We ran RPBE//rev-vdW-DF2 on the reaction SiHI* → SiH* + I* on Si-terminated TiSi(210) (axes b < c < a) (remark: not checked against measurements) and found that its reaction energy with each species adsorbed separately is 0.17 eV.

When splitting of SiClN(CH₃)₂* into N(CH₃)₂* + SiCl* on the mixed cobalt/silicon-terminated CoSi(100) surface is calculated with rev-vdW-DF2 (remark: not checked against measurements), the reaction energy with each species adsorbed separately is 0.15 eV.

When the etch step (*O)3Hf(OH) + HF(g) + H2O(g) → (*O)3HfF + H2O(g) + H2O(g) (HF replacing OH, with H2O as the proton's relay; Hf in place of the reacting Si atom) on (101) surface of α-cristobalite SiO₂ with a single-silanol density of 4.9 nm⁻² (1.63 nm² cell) is calculated with HSE06-D3(BJ)//r2SCAN+rVV10 (remark: not checked against measurements), the E(separated products) − E(separated reactants) is -0.48 eV, the energy change on forming the adsorbed products from the separated reactants is -1.54 eV and the product desorption energy (total for both gas molecules) is 1.06 eV.

We ran r2SCAN+rVV10 on the reaction O-H* + HfCp(OMe)3 → O-Hf(C5H5)(OMe)2* + MeOH (HfCp(OMe)3 = (cyclopentadienyl)trimethoxohafnium) on OH-covered Cu₂O(100) (5.6 bridging OH per nm²), a model for native Cu oxide (1.43 nm² cell) (remark: not checked against measurements) and found that its reaction energy to the adsorbed products, relative to the separated reactants is -1.65 eV, its ΔE, separated reactants → separated products is -0.99 eV and its reaction energy for desorption of the gaseous product is 0.65 eV.

We ran optB88-vdW//rev-vdW-DF2 on decomposition of adsorbed CCC to adsorbed C2 and adsorbed atomic carbon on the Mo(110) surface (remark: not checked against measurements) and found that its reaction energy with each species adsorbed separately is -0.78 eV.

When CH₃CH(CH₃)NC(CH₃)NC(CH₃)CH₃* ⟶ CH₃CH(CH₃)NC(CH₃)NC(CH₂)CH₃* + H* at the Ni-terminated (100) facet of δ-phase Ni₂Si (lattice constants b < a < c) is calculated with RPBE//rev-vdW-DF2 (remark: not checked against measurements), the reaction energy with each species adsorbed separately is 0.16 eV.

We ran RPBE//rev-vdW-DF2 on the loss of one H atom from adsorbed BH₃ to the W(110) surface, leaving BH₂* and H* (remark: not checked against measurements) and found that its reaction energy with each species adsorbed separately is -0.26 eV.

When the reaction [C2H3O2]* + Mo(PhEt)2 → [C2H3O2]Mo(PhEt)* + PhEt (Mo(PhEt)2 = bis(ethylbenzene)molybdenum) at a full inhibitor layer of acetic acid (bound by AcOH + OH* → C2H3O2* + H2O; 5.4 per nm²) on a-Al₂O₃ slab with 7.2 surface OH per nm² (1.11 nm² cell) is calculated with rev-vdW-DF2//r2SCAN+rVV10 (remark: not checked against measurements; one patch of a glass that a learned potential made; the reference layer relaxed to a lower form; the slab has a lower form), the ΔE, separated reactants → separated products is 1.11 eV.